| Compound | Space group | Method | Remark | Energy of formation [eV per atom] |
|---|---|---|---|---|
| tetragonal W5Ru3 | P4/mmm, tetragonal | HSE06 | doubtful: it includes the strain energy of another functional's geometry | 0.29 |
| orthorhombic GaBiS4 | Cmmm, orthorhombic | PBEsol+D3(BJ) | - | -0.15 |
| tetragonal LiAgIn2S4 | I-4, tetragonal | LDA | doubtful: it includes the strain energy of another functional's geometry | -0.75 |
| rhombohedral BiSbIn2O6 | R3, rhombohedral | r2SCAN | - | -1.53 |